Calculated properties

crystal & symmetry & theory & maximum atom-resolved spin moment [Bohr magnetons] \\
\hline
trigonal Nb$_2$Fe$_3$Si & No. 164 & PBE & 1.600 \\